Simulation summary

## MoWO5 (Amm2)
PBEsol results
average DOS within approximately ±0.2 eV of the Fermi level: 0.316 states/eV per atom
G_Hill: 90.25 GPa
polycrystalline Young's modulus (Hill): 240.2 GPa
ν_VRH: 0.331
longitudinal acoustic velocity (polycrystalline average): 7.381 km/s
polycrystalline transverse sound velocity: 3.714 km/s

## VRuAgZn (F-43m, no. 216)
optB88-vdW results
average DOS within approximately ±0.2 eV of the Fermi level: 0.938 states/eV per atom
mean carrier speed at the Fermi energy: 2.833 10⁵ m/s
spin polarisation in the vicinity of the Fermi level: 25.73 %
highest spin magnetic moment among all atomic sites: 1.251 Bohr magnetons

## TiNb₃C₂N₂ (I4/mmm, no. 139)
r²SCAN-L results
average DOS within approximately ±0.2 eV of the Fermi level: 0.418 states/eV per atom

## ScNb2Mn3 (P4/mmm), at 8 GPa
r²SCAN+SOC results
remark: doubtful: the cells may be in different spin or electronic states, so their differences needn't come from the stated change
average DOS within approximately ±0.2 eV of the Fermi level: 0.762 states/eV per atom
highest spin magnetic moment among all atomic sites: 0.918 Bohr magnetons
highest atom-resolved orbital moment mL in absolute value: 0.021 Bohr magnetons

## MoNb₂S₆ (R-3, no. 148)
r²SCAN+rVV10 results
average DOS within approximately ±0.2 eV of the Fermi level: 0.527 states/eV per atom

## CaCuF6 (R-3), +1.6% biaxial strain in the (0001) plane
MS1 results
remark: doubtful: the average over energy may be far from the value at the Fermi level itself, and can even change the other way
average DOS within approximately ±0.2 eV of the Fermi level: 0.657 states/eV per atom

## LaIr₂Ga₂ (I4/mmm, no. 139)
HSE06 results
average DOS within approximately ±0.2 eV of the Fermi level: 0.372 states/eV per atom

## PtCd2 (Fm-3m)
PBEsol results
average DOS within approximately ±0.2 eV of the Fermi level: 0.309 states/eV per atom
mean carrier speed at the Fermi energy: 10.48 10⁵ m/s

## IrPdZnGa (F-43m, no. 216)
WC results
average DOS within approximately ±0.2 eV of the Fermi level: 0.394 states/eV per atom
mean carrier speed at the Fermi energy: 6.085 10⁵ m/s

## Ni₂Pt₂Al (C2/m, no. 12)
LDA+SOC results
average DOS within approximately ±0.2 eV of the Fermi level: 1.032 states/eV per atom

## D019 Ti₃Sn (P6₃/mmc, no. 194)
r²SCAN+rVV10 results
average DOS within approximately ±0.2 eV of the Fermi level: 1.015 states/eV per atom

## RhIr₃ (Cmmm, no. 65)
r²SCAN+SOC results
average DOS within approximately ±0.2 eV of the Fermi level: 1.010 states/eV per atom
mean carrier speed at the Fermi energy: 5.809 10⁵ m/s

## LaPdGe₂Si (I4mm, no. 107)
HSE06 results
average DOS within approximately ±0.2 eV of the Fermi level: 0.216 states/eV per atom

## ScZrSnC (P6₃mc, no. 186)
SOGGA results
average DOS within approximately ±0.2 eV of the Fermi level: 0.268 states/eV per atom

## Nb₄CN (I-4m2, no. 119)
PBEsol results
average DOS within approximately ±0.2 eV of the Fermi level: 0.764 states/eV per atom
G_Hill: 83.62 GPa
polycrystalline Young's modulus (Hill): 221.9 GPa
elastic constant C11: 417.9 GPa
elastic constant C12: 180.3 GPa
elastic constant C13: 135.4 GPa

## TiNbMoIr (F-43m, no. 216)
SCAN results
average DOS within approximately ±0.2 eV of the Fermi level: 0.315 states/eV per atom
mean carrier speed at the Fermi energy: 4.480 10⁵ m/s

## Cu₂In (C2/c, no. 15), +2.4% biaxial strain in the (010) plane
r2SCAN results
average DOS within approximately ±0.2 eV of the Fermi level: 0.270 states/eV per atom
E_strain: 7.684 meV/atom
mean in-plane stress (negative in compression): 3.181 GPa

## Hf₂RhAu₃ (P4mm, no. 99), +1% uniaxial strain along [110], other dimensions held
PBEsol results
average DOS within approximately ±0.2 eV of the Fermi level: 0.447 states/eV per atom
E_strain: 1.724 meV/atom
uniaxial stress (+ tensile, − compressive): 3.142 GPa

## SnCdS2 (R-3m), on the lattice of SnHgS2
N12 results
average DOS within approximately ±0.2 eV of the Fermi level: 0.225 states/eV per atom
mean carrier speed at the Fermi energy: 4.430 10⁵ m/s

## Ta3WCo2 (Fmm2), +0.75% biaxial strain in the (001) plane
HSE06 results
average DOS within approximately ±0.2 eV of the Fermi level: 0.579 states/eV per atom
E_strain: 1.542 meV/atom
mean in-plane stress (negative in compression): 2.369 GPa

## InBiO2 (P63/mmc), -3.6% biaxial strain in the (11-20) plane
HSE06 results
average DOS within approximately ±0.2 eV of the Fermi level: 0.132 states/eV per atom
mean in-plane stress (negative in compression): -10.11 GPa

## Ca₃In₂Ga (Cmmm, no. 65)
LDA results
average DOS within approximately ±0.2 eV of the Fermi level: 0.463 states/eV per atom

## ordered Sn₀.₅Ge₀.₂Si₀.₃ (Imm2, no. 44)
WC results
average DOS within approximately ±0.2 eV of the Fermi level: 0.111 states/eV per atom

## Ta₃Mo₂Co (P4/mmm, no. 123)
r2SCAN results
average DOS within approximately ±0.2 eV of the Fermi level: 0.771 states/eV per atom

## chalcopyrite CuTlTe₂, -1.5% biaxial strain in the (001) plane, other dimensions held
PBEsol results
average DOS within approximately ±0.2 eV of the Fermi level: 0.106 states/eV per atom
E_strain: 4.367 meV/atom
mean in-plane stress (negative in compression): -1.605 GPa

## Co₂MnAl (P4/mmm, no. 123)
optB88-vdW results
average DOS within approximately ±0.2 eV of the Fermi level: 0.473 states/eV per atom
mean carrier speed at the Fermi energy: 2.775 10⁵ m/s
spin polarisation in the vicinity of the Fermi level: 79.16 %
highest spin magnetic moment among all atomic sites: 2.747 Bohr magnetons

## cubic TiAl₃
HISS+SOC results
remark: doubtful: the k-mesh, or the interpolation on it, may be too coarse
average DOS within approximately ±0.2 eV of the Fermi level: 0.451 states/eV per atom
mean carrier speed at the Fermi energy: 6.049 10⁵ m/s

## Pt2MgGa (P4/mmm)
LAK results
average DOS within approximately ±0.2 eV of the Fermi level: 0.268 states/eV per atom
mean carrier speed at the Fermi energy: 8.150 10⁵ m/s

## TaAgInSn (Pmmm, no. 47)
PBEsol results
average DOS within approximately ±0.2 eV of the Fermi level: 0.630 states/eV per atom
mean carrier speed at the Fermi energy: 4.428 10⁵ m/s
G_Hill: 32.34 GPa
polycrystalline Young's modulus (Hill): 88.92 GPa
direction-averaged Drude plasma frequency: 5.415 eV
orientation-averaged ρλ product: 10.97 10⁻¹⁶ Ω m²

## Nb₂Pt (I4/mcm, no. 140), at 12 GPa
PBEsol results
average DOS within approximately ±0.2 eV of the Fermi level: 0.940 states/eV per atom

## ordered Mg₀.₅Zn₀.₅Sc (Fm-3m, no. 225)
TPSS results
average DOS within approximately ±0.2 eV of the Fermi level: 1.017 states/eV per atom
mean carrier speed at the Fermi energy: 2.556 10⁵ m/s

## LiMgLaPd2 (I-4m2), +0.8% uniaxial strain along [100]
WC results
average DOS within approximately ±0.2 eV of the Fermi level: 0.483 states/eV per atom